| formula | space group | case | functional | remark | result |
|---|---|---|---|---|---|
| Cd2SnAs4 | Pnma | (101) surface, ending in Cd2As over As, from the bulk band edges | r²SCAN+rVV10 | - | ionization potential 4.57 eV |
| AgBiFe2O6(O2) | P1 | - | r2SCAN | - | nearest neighbours (O–O) 1.30 Å; nearest neighbours (Fe–O) 1.74 Å; nearest neighbours (Bi–O) 2.14 Å; nearest neighbours (Ag–O) 2.27 Å |
| Hg2BeTe3 | Cmc21 | (110) facet, outermost layer Te, subsurface Hg, from the bulk band edges | r²SCAN+rVV10 | - | ionization potential 5.00 eV |
| Fe0.25Mn0.75Pd | P4/mmm | randomly mixed alloy | r2SCAN | - | mean nearest neighbour distances (Fe–Fe) 2.83 Å; mean nearest neighbour distances (Fe–Mn) 2.83 Å; mean nearest neighbour distances (Fe–Pd) 2.69 Å; mean nearest neighbour distances (Mn–Mn) 2.85 Å; mean nearest neighbour distances (Mn–Pd) 2.70 Å |
| ThRhSi3 | I4mm | (101) facet, outermost layer a half layer of Th, subsurface Si | r2SCAN | - | mean surface energy 1.58 J/m²; mean tensile surface stress averaged over directions 1.4 N/m |
| TiZn2 Laves phase | - | (10-10) facet, outermost layer a half layer of Zn, subsurface 2 Zn and Ti2Zn | r2SCAN | - | work function 4.41 eV |
| Y2CuGa2 | C2/m | (20-1) facet, outermost layer Y, subsurface YGa | r2SCAN | - | work function 3.11 eV |
| wurtzite GaN | P63mc | Zn on Ga's site next to interstitial Ga | r2SCAN | Zn_Ga–Ga_i(0) has rearranged away from the named sites | binding energy (positive if they attract) (Zn_Ga(-1) + Ga_i(+1) → Zn_Ga–Ga_i(0)) 1.25 eV |
| NiRu2Ga3 | Cmmm | (010) facet, outermost layer Ga, subsurface Ru | r2SCAN | - | surface energy 1.70 J/m² |
| Ru6ZnSi5 | Immm | (001) facet, outermost layer Ru2ZnSi, subsurface Ru2Si2 | r2SCAN | - | work function 4.77 eV |
| Li2Ta4O11 | R-3c | neutral O vacancy, site 12c at 0 0 0.09, O-rich | r2SCAN | - | unrelaxed formation energy 5.76 eV; change of net moment 0.0 μB |
| bixbyite indium sesquioxide | Ia-3 | complex of a Ge dopant on an In site and a Ge dopant on an In site | r2SCAN | - | lowest energy found relative to the nearest pair (charge +2, 5.08 Å apart) 0.26 eV; lowest energy found relative to the nearest pair (charge +2, 5.13 Å apart) 0.17 eV |
| La4Ni3O10 | Cmce | (001) surface, ending in half a plane of O over O | r2SCAN | - | work function 5.01 eV |
| Pd2Si | Pnma | neutral Pd vacancy, site 4c at 0.14 0.25 0.57, Pd-rich | r2SCAN | - | unrelaxed formation energy 2.07 eV; change of net moment 0.0 μB |
| α-quartz germanium oxide | - | La_i diffusion, +3 charge state | HSE06 | - | migration barrier (along [0 0 1]) 0.50 eV |
| K3Ta2S11 | C2/c | (100) surface, ending in K over S and S | r²SCAN+rVV10 | - | tensile surface stress averaged over directions 0.1 N/m |